tetragonal (P42/nmc) ZrO2 with Nd on 6.25% of the cation sites and compensating vacancies on 1.56% of the O sites, clamped to the polar phase's (111) plane at +2% biaxial strain, in its own lowest orientation, one quasi-random Zr30Nd2O63 cell by r2SCAN+rVV10 (remark: the tetragonal cell is distorted, and is tetragonal only on average) -> volume per cation site 34.82 Å³, mean in-plane stress (positive if tensile) 2.8 GPa
thermal (non-plasma) ABC-type ALD of Ni on Ni(111) with A = NiCp2, B = O3, C = H2, doses: 10 Pa for 2 s then 100 Pa for 10 s then 100 Pa for 10 s, with 5 s purges by a mean-field microkinetic model on r2SCAN+rVV10//rev-vdW-DF2 (worse than guessing on published processes) (remark: this model missed its lab check; the model has no sink for the precursor's carbon, so any that stays limits growth; no sign that the precursor is stable; the window has gaps) -> highest temperature of the ALD window (scanned from 50 to 400 °C) 400 °C
4H-SiC (space group P6_3mc), substitutional gold impurity at the silicon site (Au(Si)), 4H polytype, charge 0, spin 3/2, on the hexagonal site of Si, about C3v symmetry, nucleus: C with 4 Si at 1.87 to 1.89 Å, 4.77 Å from the atom with the most spin, mean of 6 alike by r2SCAN on HSE06 geometries (remark: in a test radical the isotropic part was over 25% off the all-electron value) -> isotropic ¹³C hyperfine coupling a 5.81 MHz, axial ¹³C hyperfine coupling b (A∥ = a + 2b) 1.64 MHz
amorphous In-Ga-Zn oxide (In:Ga:Zn = 2:3:1), O atom (neighbours Ga at 1.93 Å (which has 4 O), In at 2.16 Å (6 O), In at 2.18 Å (5 O), In at 2.41 Å (6 O)), defect-free, quenched sample 2, 1 eV broadening, energy scale calibrated to ZnO's measured peak by r2SCAN with half a core hole (remark: such values missed their lab check; a learned potential made the glass) -> onset of the O K-edge absorption (where the cross-section reaches 0.25 Mb) 531.68 eV, centroid of the O K-edge absorption (over 528 to 548 eV) 538.80 eV, peak energy of the O K-edge absorption (1st of 2 peaks) 533.6 eV, peak energy of the O K-edge absorption (2nd of 2 peaks) 538.2 eV
anatase TiO2 with 1 Dy for Ti and 1 interstitial H in 16 formula units, lowest arrangement found, stress-free, space group Pm, the ideal anatase cell's axes a ≤ b, single domain at 0 K and fixed strain by r2SCAN+rVV10 with PBEsol's Born charges and ε∞ (remark: this method missed its lab check; functionals disagree on whether it's polar) -> mean static permittivity 44.9, static permittivity along a 54.5, static permittivity along b 52.9, static permittivity along c 27.1
diffusion of C within the plane of the Σ3 (112)/[1-10] symmetric tilt GB of FCC Cu by r2SCAN meta-GGA (remark: this method missed its lab check) -> segregation energy from its most stable site in bulk Cu (negative if bound) -0.57 eV
amorphous In-Ga mixed oxide with a molar In-to-Ga ratio of 1:5, O atom (bonded to 2 In and 2 Ga; 3.39 Å from the defect) at interstitial H (charge -1; as a hydroxyl; nearest metals Ga at 2.5 Å, Ga at 2.5 Å, Ga at 2.6 Å, Ga at 2.6 Å and Ga at 2.9 Å) by r2SCAN meta-GGA (remark: such values missed their lab check; a learned potential made the glass; metals trap two of the electrons, and in HSE06 such forms are almost never as stable as charge +1; includes a lasting rearrangement of the glass) -> quadrupole coupling C_Q of ¹⁷O -2.78 MHz, field-gradient asymmetry η 0.80
β-Si3N4 (space group P63/m), C on Si's site next to Ge on Si's site, charge -1, spin 1/2, about C1 symmetry, nucleus: C with 3 N at 1.43 to 1.45 Å, part of the defect and with the most spin by PBEsol on HSE06 geometries -> isotropic ¹³C hyperfine coupling a 106 MHz, axial ¹³C hyperfine coupling b (A∥ = a + 2b) 63.7 MHz, net spin on the atom (in its Voronoi cell) 0.521 electrons
ZnF2(101) facet, reaction Zn* + F* + SiCl4(g) → ZnCl* + SiFCl3(g) at a top Zn atom (originally bonded to 5 F), 1.32 nm² supercell by RPBE//r2SCAN+rVV10 (remark: not checked against measurements) -> reaction energy of the ligand's uptake -0.70 eV
amorphous In-Ga mixed oxide with a molar In-to-Ga ratio of 1:1, Ga atom (bonded to 5 O; 3.80 Å from the defect) at interstitial H (charge -1; as H on metal; nearest metals Ga at 1.5 Å, Ga at 1.7 Å, Ga at 2.9 Å, In at 3.0 Å and In at 3.3 Å) by r2SCAN meta-GGA (remark: not checked against measurements; a learned potential made the glass; usually not the lowest form at this charge; without the cell's charged background, about 0.2 eV higher per unit of positive charge; with the core hole its sign may differ) -> initial-state Ga 1s binding-energy shift (relative to its element's mean in the defect-free film) -0.15 eV, initial-state Ga 1s binding-energy shift (relative to the same atom without the defect) -0.11 eV
In on Al's site near the interface of Al2O3 on As-terminated In0.5Ga0.5As(001), 0.4 Å deep in a-Al2O3 from interface 1 (top As-terminated (001) surface of In0.5Ga0.5As), 4-fold O-coordinated site by HSE06 hybrid DFT (remark: one site in one model; a metastable level; includes a wider rearrangement of the stack; not converged with the cell's size; this method missed its lab check) -> transition level above valence band of In0.5Ga0.5As (-1/-2) 0.13 eV, transition level below conduction band of In0.5Ga0.5As (-1/-2) 0.39 eV, transition level above valence band of amorphous Al2O3 (-1/-2) 4.19 eV, transition level below conduction band of amorphous Al2O3 (-1/-2) 1.25 eV
shorted capacitor of tetragonal (P42/nmc) ZrO2 (100) between O-ended IrO2(100) electrodes, 8 cation planes thick, clamped to the polar phase's lattice, pseudocubic indices, fourfold axis in the plane along the polar phase's long axis, rutile IrO2 strained to fit the film, single domain by r2SCAN+rVV10 (remark: the same calculation in HSE06 missed its lab check) -> electron barrier (mean of both interfaces) 2.46 eV, hole barrier (mean of both interfaces) 2.08 eV
HfH(NH2)Cl2 adsorbed on Hf/N-terminated HfN(100) by rev-vdW-DF2 -> net Bader charge on the adsorbate -0.82 e, work function change on adsorption (one adsorbate per 1.03 nm²) 0.28 eV, highest harmonic wavenumber of the adsorbate 3423 cm-1
hexagonal Re (space group P6_3/mmc), antimony diffusion by exchange with a vacancy, Re-site substitutional–vacancy pair, vacancy also on the Re site by RPBE on r2SCAN geometries (remark: the same calculation in r2SCAN missed its lab check on differences between solutes) -> activation energy of diffusion with equilibrium vacancies 4.46 eV, activation energy of diffusion at a fixed vacancy concentration 1.33 eV
N on Si's site with added H near the interface of SiO2 on Si0.75Ge0.25(001) strained to Si, distance from interface 1 into the Si0.75Ge0.25: 2.4 Å by r2SCAN meta-GGA (remark: one site in one model; shallow levels aren't counted; includes a wider rearrangement of the stack) -> stable charge with the Fermi level at the VBM of Si0.75Ge0.25 0.00 e, stable charge with the Fermi level at the CBM of Si0.75Ge0.25 -1 e
Pd_Ti in γ-TiAl(110) (Al termination, site depth 4.2 Å), 4-atom cell indexing by BEEF-vdW on rescaled rev-vdW-DF2 geometries (remark: the same calculation in rev-vdW-DF2 missed its lab check on pure metals) -> substitution energy (Pd taken from solid Pd, Ti returned to solid Ti) -0.32 eV